Computed values

Co_Cu substitutional defect at the (112) symmetric [1-10]-tilt grain boundary in θ-CuAl<sub>2</sub>, one solute atom per 0.83 nm²; RPBE (remark: not checked against measurements); impurity segregation energy at the most favourable site with respect to a substitutional lattice site in bulk CuAl<sub>2</sub> (negative = exothermic) -0.50 eV